Calculated properties

[GGA-PBEsol] Au3Cu5Sn8 in P-3m1, No. 164, neutral gold-on-tin antisite defect (Au_Sn) (site 4 of 4), 48-atom cell, from the pure elements: defect formation energy = 0.42 eV
[r2SCAN meta-GGA] Mo9Pt2Ag in P2/m, neutral Pt vacancy, 24-atom cell: mean outward shift of the defect site's first shell of neighbours = -0.049 Å, largest shift of a host atom = 0.069 Å
[r2SCAN meta-GGA] Y4Zr3O12 in P-1, No. 2: volume = 13.3 Å³/atom
[GGA-PBEsol] Au2Cu2SnBi in I4mm, No. 107, (100) facet, 8.4 Å film (remark: doubtful): density of states within about 0.2 eV of the Fermi level = 0.362 states/eV per atom
[GGA-PBEsol] Sr5Bi3 in P63/mcm, No. 193, germanium replacing bismuth (Ge_Bi), 1 in 12: substitution energy = 0.98 eV
[HSE06 hybrid DFT] niobium monosulfide in P3m1, No. 156, scandium replacing niobium (Sc_Nb), 1 in 18 (remark: doubtful: the cell isn't fully relaxed): density of states within about 0.4 eV of the Fermi level = 0.480 states/eV per atom
[r2SCAN meta-GGA] Ca2Ni3AgSb4 in P-4m2, No. 115, neutral vacancy on the calcium sublattice (V_Ca), 30-atom cell: mean outward shift of the defect site's first shell of neighbours = -0.011 Å, largest shift of a host atom = 0.069 Å
[r2SCAN+SOC] Si4C in Imm2, No. 44, bismuth replacing silicon (Bi_Si) (site 2 of 5), 1 in 40 (remark: doubtful: it includes the strain energy of another functional's geometry): substitution energy = 3.47 eV
[MACE-MPA-0+D3(BJ) (machine-learned potential)] CaMgO6 in C2, No. 5: volume = 11.0 Å³/atom
[r2SCAN meta-GGA] SrPtO3 in R-3: hole mass (harmonic mean over directions) = 3.808 m_e
[DFT-LDA] Na2TlAs in P21/m, No. 11, (010) facet, 6.8 Å film (remark: doubtful: it includes the strain energy of another functional's geometry): surface energy = 0.50 J/m2
[r2SCAN meta-GGA] MnCo4Pd in P2/m, No. 10, (110) facet, 4.4 Å film: net moment = 2.03 μB/atom